First-principles data

Crystal	System	Functional	Remark	Quadrupole coupling C_Q of ⁷¹Ga [MHz]
amorphous InGaZnO4 with a low mass density of 5.53 g cm⁻³	Ga atom (bonded to 4 O at 1.83 to 1.96 Å), pristine, quenched model 8	r2SCAN with semicore states	such values missed their lab check; a learned potential made the glass	24.3